{"compound": "an O vacancy near the interface of amorphous ZrO2 on amorphous SiO2", "system": "0.6 Å into the amorphous ZrO2 from interface 2, at a site bonded to 1 Si + 2 Zr", "method": "TASK", "remark": "one site in one model; one charge is only metastable; the defect moves or rebonds away from this site; a nearby site is lower; a lower state of another sort isn't counted; a lower structure may be missing; the same calculation in HSE06 missed its lab check", "defect level (+2/+1) above EV of a-ZrO2 [eV]": 6.04}
{"compound": "interstitial O near the a-ZrO2/a-Al2O3 interface", "system": "z = 5.3 Å into a-ZrO2 (z = 0 at interface 1), nearest bonded atoms 3 Zr at q = +2 and 3 Zr at q = -2", "method": "HISS", "remark": "one site in one model; a metastable level in HSE06; its depth differs with its charge; the same calculation in HSE06 missed its lab check", "defect level (0/-1) above EV of a-ZrO2 [eV]": 3.29}